At the rev-vdW-DF2 level, HBr on Al-terminated Al$_{3}$Ti(110) shows an intramolecular Br–H bond length of the adsorbed species of 1.48 Å.